Simulation summary

[DFT-r2SCAN] Ag1 Al1 Se4 Si1 (space group I-4, no. 82): formation energy = -0.64 eV per atom
[OFR2] Ag2 Ge1 S1 Te2 (space group Cmc21, no. 36) (remark: doubtful: it includes the strain energy of another functional's geometry): formation energy = -0.09 eV per atom